Simulation summary

According to DFT (r2SCAN), the strontium yttrium tin antimonide SrYSnSb3 (P-3m1, #164) has a calculated density of 5.65 g/cm3, an energy relative to the most stable decomposition products of 30 meV per atom, an atomization energy per atom of 3.65 eV per atom and a N(E_F) of 0.22 per eV per atom. According to r2SCAN+rVV10, the bismuth niobium oxide Bi2NbO5 (P2, #3) has a calculated density of 8.08 g/cm3, an energy relative to the most stable decomposition products of 46 meV per atom, an atomization energy per atom of 5.27 eV per atom and a N(E_F) of 0.02 per eV per atom.